Computed values

* AgSiBO4 (space group No. 82): DFT (r2SCAN) second-order elastic constant C16 -2.5 GPa